Q: What does r2SCAN meta-GGA give for tetragonal YGaP₂ (space group P4̄m2, tetragonal)?
A: The ρ_calc is 3.584 g/cm3, the mean nearest-neighbor separation is 2.492 Å, the unit-cell parameter a is 4.079 Å, the unit-cell edge length c is 6.144 Å and the mean bond length between the P site and its 4 nearest neighbours is 2.559 Å.

Task: estimate the r2SCAN meta-GGA result for monoclinic Sr₃N₂ (space group C2/m, monoclinic).
Answer: ρ_calc 4.541 g/cm3, mean nearest-neighbor separation 2.553 Å, unit-cell parameter a 15.89 Å, unit-cell parameter b 4.059 Å, unit-cell edge length c 10.07 Å and ∠(a, c) of the conventional cell 100.7 deg